Calculated properties

* amorphous SiO₂ surface bearing 1.4 free OH groups per square nanometer, etch step (*O)3Si(OH) + H2O(g) → (*O)2Si(OH)2 + *OH (H2O breaking the Si-O back bond), initial coordination shell of the reacting Si: 4 O at 1.62, 1.64, 1.64 and 1.66 Å, scissile bond 1.66 Å, supercell area 1.45 nm²: r²SCAN+rVV10 (remark: this method missed its lab check on barriers; a higher saddle may lie on the way; one patch of a glass that a learned potential made; one site of one small amorphous model; other bonds change too; the surface is metastable, as it has a lower form) activation barrier (from the adsorbed state) 1.08 eV, transition-state energy (relative to the separated reactants) -0.07 eV, reverse barrier 1.93 eV, overall barrier (largest rise from any state to a later one) 1.08 eV